DFT results

Formula & Symmetry & Case & Method & Work function [eV] \\
\hline
Au2 Cu1 Sn4 (110) & #12 & 7.7 Å film & r2SCAN & 4.32 \\